wurtzite ZnO, silicon atom occupying a zinc lattice site, charge +2, C3v symmetry, local vibrational mode: the 3rd highest of 3, mostly of atoms other than the defect's Si; DFT (r2SCAN); fractional contribution to the kinetic energy of the mode from one oxygen atom located 1.67 Å from the defect silicon: 0.26; fraction of the mode's kinetic energy on an O atom 1.66 Å from the defect's Si (largest fraction among 3 such atoms): 0.25; KE(O)/KE(mode) for O at 1.66 Å from defect Si (2nd highest ratio of 3 such atoms): 0.24; fractional contribution to the mode's kinetic energy from the 3rd largest contributor of 3 oxygen atoms 1.66 Å from the defect's silicon: 0.24
wurtzite GaN (P63mc), Sc on Ga's site next to interstitial H, charge +1, Cs symmetry, local vibrational mode: the highest of 5, mainly a stretch of N-H; DFT (r2SCAN); KE(defect H)/KE(mode): 0.94; fractional contribution to the kinetic energy of the mode from one nitrogen atom located 1.02 Å from the defect hydrogen: 0.07; angle between the c axis and the displacement of the defect H atom: 71 degrees
beta-Si3N4, oxygen interstitial next to the oxygen interstitial, charge -2, C1 symmetry, local vibrational mode: the only one found about its light atoms, an asymmetric N-N-Si stretch; DFT (r2SCAN) (remark: the defect has a further local mode, which wasn't calculated; may lie within the host's longitudinal optical band); KE(defect N)/KE(mode): 0.54; mode kinetic energy fraction on N at 1.45 Å from the defect's N: 0.29; fraction of the mode's kinetic energy on a Si atom 1.61 Å from the defect's O atom: 0.08; angle between the c axis and the displacement of the defect N atom: 88 degrees
anatase (TiO2), nitrogen atom occupying an oxygen lattice site, charge -1, C2v symmetry, local vibrational mode: the only one; DFT (r2SCAN) (remark: may lie within the host's longitudinal optical band); KE(defect N)/KE(mode): 0.65; angle between the c axis and the displacement of the defect N atom: 90 degrees